InAlPAs in P3m1, at 2 GPa by DD-r2SCANH -> calculated bandgap 2.26 eV
Rb2HgSiSe4 in I-42m, tetragonal by DFT-HSE06 -> calculated bandgap 2.78 eV